Computed values

compound & symmetry & case & functional & remark & result \\
\hline
Nb$_3$CoBi & #11 & - & GGA-PBEsol & - & density of states within about 0.2 eV of the Fermi level 0.758 states/eV per atom \\
Sc$_2$FeAl$_4$Ga$_2$ & #139 & - & GGA-PBEsol & - & density of states within about 0.2 eV of the Fermi level 0.511 states/eV per atom; shear modulus (Hill average) 49.29 GPa; Young's modulus (Hill average) 126.0 GPa; elastic constant C11 170.2 GPa; elastic constant C12 54.37 GPa; elastic constant C13 53.96 GPa \\
Fe$_6$Al$_2$O & #225 & spins 120° order & GGA-PBEsol & - & density of states within about 0.2 eV of the Fermi level 1.468 states/eV per atom; largest spin moment on one atom 0.948 μB \\
ZrSeTe & P21/m & - & r2SCAN+D3(BJ) & - & density of states within about 0.2 eV of the Fermi level 0.085 states/eV per atom \\
CaAg$_2$Si$_2$ & #139 & +1.2% biaxial strain in the (100) plane & HSE & - & density of states within about 0.2 eV of the Fermi level 0.247 states/eV per atom; energy relative to the unstrained cell 2.946 meV/atom; mean in-plane stress, positive in tension 1.895 GPa \\
Lu2CuO4 & I4/mmm & on the lattice of Gd2CuO4 & GGA-PBEsol & - & density of states within about 0.2 eV of the Fermi level 0.100 states/eV per atom \\
ScZr$_4$In & #65 & - & r²SCAN & - & density of states within about 0.2 eV of the Fermi level 1.052 states/eV per atom \\
BaIrSiO$_6$ & #149 & +6.75% shear strain between [0001] and [11-20] & r²SCAN & - & density of states within about 0.2 eV of the Fermi level 0.191 states/eV per atom; spin polarisation near the Fermi level 63.68 %; largest spin moment on one atom 1.517 μB; energy relative to the unstrained cell 6.896 meV/atom; shear stress 2.198 GPa \\
TiCo$_2$Al$_5$ & #10 & - & HSE12s & - & density of states within about 0.2 eV of the Fermi level 0.363 states/eV per atom \\
Bi$_2$RuFeO$_6$ & #123 & at 10 GPa & GGA-PBEsol & - & density of states within about 0.2 eV of the Fermi level 0.507 states/eV per atom; spin polarisation near the Fermi level -41.00 %; largest spin moment on one atom 3.116 μB \\
MgAuAs & #194 & - & HSE & doubtful & density of states within about 0.2 eV of the Fermi level 0.116 states/eV per atom \\
Ag$_3$Pd$_5$ & #12 & C2/m order with 54% unlike pairs & HSE & doubtful: the average over energy may be far from the value at the Fermi level itself, and can even change the other way & density of states within about 0.2 eV of the Fermi level 0.482 states/eV per atom \\